Calculated properties

We ran rev-vdW-DF2 on r2SCAN+rVV10 geometries on the reaction Si-CH3 + HCl → Si-Cl + CH4 of one molecule with one Si-CH3 bond in amorphous SiC:H dielectric whose H atomic fraction is 42% (represented by Si₄₀C₄₄H₆₀) (on average for 3 bonds taken as representative) (remark: the same calculation in r2SCAN+rVV10 missed its lab check on reaction energies; the glass is a bond-switching model) and found that its reaction energy (from the free gas and the empty glass, with the by-product removed to the gas, negative if favourable) is -1.25 eV. We ran HSE06-D3(BJ)//r2SCAN+rVV10 on the etch step *NH + HCl(g) → Cl (on 1 Al) + *NH-H (HCl splitting its H-Cl bond; once the site has reacted with 1 HCl) on unpassivated AlN(101̄0) surface (0.93 nm² slab model) (remark: not checked against measurements) and found that its activation barrier (from the adsorbed state) is 0.25 eV, its transition-state energy (relative to the separated reactants) is -0.38 eV and its reverse barrier is 1.99 eV. When the gas-phase reaction SiMe2Cl2 + HF → SiMeFCl2 + CH4 is calculated with transition-state theory on r2SCAN-D4//PBE0-D3(BJ) (remark: not checked against measurements; the barrier from the reactants' complex may be much higher), the log10 of the rate per molecule in s⁻¹ under 100 Pa of the co-reactant (200 °C) is -12.4, the log10 of the rate per molecule in s⁻¹ under 100 Pa of the co-reactant (300 °C) is -9.8 and the log10 of the rate per molecule in s⁻¹ under 100 Pa of the co-reactant (400 °C) is -8.0. When HfO₂ in the monoclinic P21/c phase, Y substituting on 6.25% of cation sites and F on 3.12% of anion sites (zero stress, one Hf₃₀Y₂O₆₂F₂ special quasirandom structure (SQS)) is calculated with r2SCAN+rVV10, the density is 9.815 g/cm³ and the effective polar phonon frequency is 342 cm-1. We ran LAK on r2SCAN geometries on an In atom (neighbours O at 2.14, 2.16, 2.20, 2.35 and 2.54 Å; nearest metal In at 3.05 Å; 2.26 Å from the defect) with the most spin in its sphere at an O vacancy (charge +1; the missing O was bonded to 4 In; nearest metals In at 2.2 Å, In at 2.3 Å, In at 2.3 Å, Ga at 3.3 Å and Ga at 3.6 Å) in a-In-Ga-O (cation ratio In:Ga = 1:2) (remark: not checked against measurements; a learned potential made the glass; it may ionize in a larger cell; the isotropic part lacks core polarization; this form is never the stable one in HSE06) and found that its isotropic ¹¹⁵In hyperfine coupling is 2419 MHz, its principal ¹¹⁵In hyperfine value (smallest in size) is 2371 MHz, its principal ¹¹⁵In hyperfine value (middle in size) is 2374 MHz and its principal ¹¹⁵In hyperfine value (largest in size) is 2510 MHz. We ran hybrid DFT (HSE06) on a substitutional La impurity at the Mo site (LaMo) in 2H-molybdenum diselenide (remark: the carriers may be the host's own; not converged with the cell's size; less sure for a partly filled d or f shell; not checked against measurements) and found that its transition level above valence band (0/-1) is 0.40 eV and its transition level below conduction band (0/-1) is 1.01 eV. When the reaction aniline → NHPh* + H* (by N-H scission) on clean amorphous HfO₂ (10 Pa gas pressure, 1.19 nm² cell) is calculated with transition-state theory on optB88-vdW//r2SCAN+rVV10 (remark: r2SCAN+rVV10 missed its lab check on sticking probabilities; one patch of a glass that a learned potential made; the product can fall back, so it assumes a further step that takes 1 s), the log10 of the net rate per site in s⁻¹, ignoring competing reactions (150 °C) is -1.6, the log10 of the net rate per site in s⁻¹, ignoring competing reactions (250 °C) is -1.2, the log10 of the net rate per site in s⁻¹, ignoring competing reactions (350 °C) is -0.9 and the log10 of the net rate per site in s⁻¹, ignoring competing reactions (450 °C) is -1.1. We ran CCSD(T)//ωB97X-D3(BJ) on the gas-phase dissociative electron attachment e⁻ + Te(iPr)F → Te(iPr)⁻ + F (remark: not checked against measurements) and found that its thermochemical threshold energy at 0 K is 1.83 eV. We ran rev-vdW-DF2 on scission of surface-bound CCHCO into surface-bound CHC and CO on Ir(111) (remark: this method missed its lab check) and found that its activation barrier from the adsorbed reactant is 0.69 eV. When the second intermediate in the aqueous cleavage of the Ge-O bond of GeCl3-OGeH3 (a cluster model of GeO2) by HF with H3O⁺ (3 further explicit waters, etchant at 1 mol/L, its parts already together, associative path; at this point: adduct) is calculated with B3LYP-D4/C-PCM, the Ge-O distance (bond to the leaving group) is 1.845 Å, the Ge-F distance (new bond) is 1.877 Å and the angle between the new bond and the bond to the leaving group is 85 degrees. When a surface O atom (bonded to H and 2 Zr; 0.1 Å above the adsorbate-free surface's top heavy atom) beside reacted H2S (split into SH (on Zr) and H (on O)) on clean (1̄11) face of ZrO₂ in the monoclinic phase (0.75 nm⁻² coverage) is calculated with r2SCAN ΔSCF on r2SCAN+rVV10 geometries (remark: its lab check passed, but had no case like this; other products may be lower), the core-level O 1s binding energy (from the vacuum level of the adsorbate-free surface, calibrated to one measured line) is 536.65 eV, the core-level O 1s binding-energy shift (relative to the substrate's own line) is 1.50 eV, the initial-state part of the O 1s shift (relative to the substrate's own line) is 0.37 eV and the final-state (screening) part of the O 1s shift (relative to the substrate's own line) is 1.13 eV. We ran r2SCAN + harmonic transition-state theory on a Ga dangling bond (backed by three N) near the interface of SiO2 on the polar faces of GaN (0.7 Å into the GaN from interface 1, the Ga face, (0001), of GaN against SiO2, total charge 0, reaction: Ga• + H2 → Ga-H + H) (remark: one path at one site in one model; the released atom ends up bonded, not free; only H's modes are counted; no tunnelling; not checked against measurements) and found that its kinetic isotope effect on the forward rate, hydrogen over deuterium (at 125 °C) is 3.9, its kinetic isotope effect on the forward rate, hydrogen over deuterium (at 400 °C) is 2.6, its kinetic isotope effect on the reverse rate, hydrogen over deuterium (at 125 °C) is 3.0 and its kinetic isotope effect on the reverse rate, hydrogen over deuterium (at 400 °C) is 2.0. We ran ωB97M-V//ωB97X-D3(BJ) on the gas-phase dissociative ionization e⁻ + AlMe(NEt2) → AlMe + NEt2⁺ (rearranged) + 2 e⁻ (remark: not checked against measurements) and found that its thermochemical threshold energy at 0 K is 7.25 eV. When the reaction In(CH3)3(g) + NH2* → NH(In(CH3)2)* + CH4(g) (exchange with a surface group; the two bonds swap partners) at a surface Ga atom on otherwise clean GaN(101̄0) surface (neighbouring N capped by H, 1.32 nm² simulation cell) is calculated with r2SCAN+rVV10 (remark: other bonds change too), the zero-point correction to the activation barrier (from the start of the path) is -0.19 eV, the zero-point correction to the transition-state energy (relative to the separated reactants) is -0.06 eV and the zero-point correction to the reaction energy (from the separated reactants to the separated products) is 0.03 eV. When Zn(Me-amd) adsorbed on Ni(111) (Me-amd: N,N'-dimethylacetamidinate) is calculated with RPBE//rev-vdW-DF2 (remark: the same calculation in rev-vdW-DF2 missed its lab check; some starts fell apart, so it may be short-lived), the formation energy (against Zn(s), CH4(g), NH3(g) and H2(g)) is 5.09 eV. We ran transition-state theory on rev-vdW-DF2//r2SCAN+rVV10 on the reaction Hf(NMe2)4 → Hf(NMe2)3* + NMe2* (Hf(NMe2)4 = tetrakis(dimethylamido)hafnium) on bare Pt(111) surface (10 Pa gas pressure, 1.07 nm² cell) (remark: this method missed its lab check on sticking probabilities; a higher saddle may lie on the way; crowded by its periodic images; its electronic state is in doubt; the product can fall back, so it assumes a further step that takes 1 s; with estimated vibrations) and found that its log10 of the net rate per site in s⁻¹, ignoring competing reactions (150 °C) is -3.7, its log10 of the net rate per site in s⁻¹, ignoring competing reactions (250 °C) is -2.7, its log10 of the net rate per site in s⁻¹, ignoring competing reactions (350 °C) is -2.0 and its log10 of the net rate per site in s⁻¹, ignoring competing reactions (450 °C) is -1.5. We ran optB88-vdW//rev-vdW-DF2 on the reaction NH3* + O* → NH2* + OH* on Al-terminated γ-TiAl(110) (remark: not checked against measurements) and found that its reaction energy (each species adsorbed separately) is 0.69 eV. When an O atom (bonded to 3 In and 1 Ga; 3.96 Å from the defect) at interstitial H (charge +1; as a hydroxyl; nearest metals In at 2.6 Å, Ga at 2.6 Å, In at 2.8 Å, In at 3.1 Å and In at 3.1 Å) in amorphous multicomponent oxide with In, Ga and Zn cations in a mole ratio of 3:2:1 is calculated with HSE06 on r2SCAN geometries (remark: such values missed their lab check; a learned potential made the glass; includes a lasting rearrangement of the glass), the quadrupole coupling C_Q of ¹⁷O is 1.82 MHz. We ran DFT (r2SCAN) on the complex formed by the O interstitial and a substitutional B dopant (Oᵢ–B_{Si}) in c-silicon (charge -1, C1 but nearly Cs symmetry, local vibrational mode: the highest of 5, an asymmetric Si-O-Si stretch) and found that its share of the mode's kinetic energy (on the defect's O) is 0.81, its share of the mode's kinetic energy (on a Si 1.61 Å from the defect's O) is 0.11, its share of the mode's kinetic energy (on a Si 1.62 Å from the defect's O) is 0.09 and its angle of the motion from a ⟨111⟩ direction (for the defect's O) is 4 degrees. We ran DD-RSH-CAM on a substitutional La impurity at the Al site (LaAl) in magnesium aluminate spinel in Fd3̄m (remark: this charge state isn't settled) and found that its distance from the La atom to its nearest neighbour, O (charge -1) is 2.31 Å, its displacement of the La atom from the lattice site (charge -1) is 0.01 Å, its distance from the La atom to its nearest neighbour, O (charge -2) is 2.34 Å and its displacement of the La atom from the lattice site (charge -2) is 0.19 Å. When a surface O atom (bonded to H and 2 Al, and to Zn of the adsorbate; donating 2 H bonds to O; level with the adsorbate-free surface's top heavy atom; one of 2 alike) beside intact adsorbed ZnCl2 on hydroxyl-terminated α-Al₂O₃(0001) at a bridging OH coverage of 15.3 nm⁻² (0.73 nm⁻² coverage) is calculated with r2SCAN+rVV10, the bond length O-H is 0.99 Å, the shortest bond length O-Al is 1.87 Å, the longest bond length O-Al is 2.00 Å, the bond length O-Zn (to the adsorbate) is 2.06 Å and the shortest hydrogen-bond length from H to its acceptor (donated to O) is 1.93 Å. When the complex formed by a Zn vacancy defect and a substitutional Cu impurity at the Zn site (VZn–CuZn) in zincite (zinc oxide) (lowest formation energy configuration for each q) is calculated with hybrid DFT (HSE06) (remark: not checked against measurements), the transition level above valence band (0/-1) is 0.80 eV, the pressure coefficient of the transition level's height above the valence band (0/-1) is -12 meV/GPa and the pressure coefficient of the transition level's depth below the conduction band (0/-1) is 28 meV/GPa. We ran DD-PBE0 on the N dopant at the O site of amorphous In-Ga-O with cation ratio In:Ga = 2:1 (at the oxygen site bound to gallium at 1.92 and 1.94 Å and to indium at 2.06 Å before defect formation) (remark: a learned potential made the glass; not checked against measurements, and a related check on crystals missed; a single hole may be bound too weakly; one site in one model) and found that its transition level below conduction band (+1/0) is 0.18 eV, its transition level below conduction band (0/-1) is 0.53 eV, its transition level above valence band (+1/0) is 2.99 eV and its transition level above valence band (0/-1) is 2.63 eV. When the gas-phase dissociative electron attachment e⁻ + As(OEt) → As⁻ + OEt is calculated with CCSD(T)//ωB97X-D3(BJ) (remark: not checked against measurements; a structure keeps a stray imaginary mode), the thermochemical threshold energy at 0 K is 1.94 eV. When a short-circuited VN(111)/HfO₂(111)/VN(111) capacitor with a ferroelectric Pca2_1 film and N-terminated electrodes (6 cation planes thick, rock-salt VN strained to fit the film, abrupt single-domain model, polarization counted from cubic fluorite, at the interface that the polarization points toward) is calculated with r2SCAN+rVV10 (remark: not checked against measurements; the electrode is strained by up to 7.3%; an electrode reconstructed), the distance from the film's outermost cations to the electrode's first plane is 3.20 Å, the buckling of the electrode's first plane is 2.61 Å, the Bader charge of the nearer half of the electrode is -1.48 e/nm², the mean Bader charge of the film's outermost O is -1.28 e and the greatest height of the film's O beyond its outermost cations is 1.43 Å. We ran PW6B95-D3(BJ)//ωB97X-D3(BJ) on the gas-phase oxidative addition Ru(Me-amd)2(CO) + H2 → RuH2(Me-amd)2(CO) (Me-amd: N,N'-dimethylacetamidinate) (remark: the same calculation in ωB97M-V missed its lab check on transition metals' reaction enthalpies; a species has a lower, rearranged form) and found that its reaction enthalpy at 298 K is 21.6 kJ/mol. When a top Al atom (originally bonded to 4 F and 2 O) carrying 3 Cl (the surface has 3 F fewer) on amorphous-phase AlOF (restructured surface, 1.39 nm² supercell) is calculated with r2SCAN+rVV10 (remark: a state may be metastable; one site of one small amorphous model), the Bader charge of the Al atom is 2.56 e, the total Bader charge of the ligands is -2.47 e, the outward displacement of the Al atom is -0.10 Å, the length of the Al atom's shortest bond to the surface is 1.84 Å and the number of the Al atom's remaining bonds to the surface is 3. When the transition state in the aqueous oxidation of the Ge-H bond of Ge(SiH3)(OH)2-H (a cluster model of SiGe) by H2O2 (3 further explicit waters, etchant at 1 mol/L, one-step oxidation; at this point: Ge-O forms, H-O forms, Ge-H breaks, O-O breaks and 4 H transfers) is calculated with B3LYP-D4/C-PCM, the Ge-H distance (bond to the leaving group) is 1.681 Å, the magnitude of the imaginary frequency is 928 cm-1, the Ge-O distance (forming bond) is 2.907 Å and the angle between the forming bond and the bond to the leaving group is 13 degrees. We ran rev-vdW-DF2 on migration of the Cl atom from a deeper site toward the Si-terminated (111) surface of NiSi₂ (Cl areal density 2.0 nm⁻², from the energetically preferred site 2.58–5.16 Å below the surface to that in the top 2.58 Å) (remark: not checked against measurements; a whole plane shifted sideways, so it may depend on the slab's size) and found that its overall barrier (without zero-point energy) is 0.31 eV, its zero-point correction to the barrier is -0.02 eV and its rate prefactor (300 °C) is 5.6e+12 s⁻¹. When the gas-phase ion-pair formation e⁻ + BCl2(Me-amd) → BCl(Me-amd)⁺ + Cl⁻ + e⁻ (Me-amd: N,N'-dimethylacetamidinato) is calculated with PBE0-D3(BJ)//ωB97X-D3(BJ) (remark: not checked against measurements), the thermochemical threshold energy at 0 K is 6.35 eV. When the reaction OH* + aniline → NHPh* + H2O on amorphous Si₂N₂O with surface coverages of 1.7 nm⁻² for NH₂, 3.4 nm⁻² for OH and 3.4 nm⁻² for NH (slab cell with a surface area of 1.18 nm²) is calculated with rev-vdW-DF2//r2SCAN+rVV10 (remark: r2SCAN+rVV10 missed its lab check on barriers; its edge-sharing tetrahedra may be unusually reactive; one patch of a glass that a learned potential made; the slab has a lower form), the activation barrier (from the adsorbed state) is 1.66 eV and the transition-state energy (relative to the separated reactants) is 0.91 eV. We ran B2GP-PLYP-D3(BJ)//ωB97X-D3(BJ) on the gas-phase dissociative ionization e⁻ + P(NMe2)2 → P(NMe2) + NMe2⁺ + 2 e⁻ (remark: not checked against measurements; a ground state's spin is unsure; the ion is taken intact, though it has a lower isomer) and found that its thermochemical threshold energy at 0 K is 11.58 eV.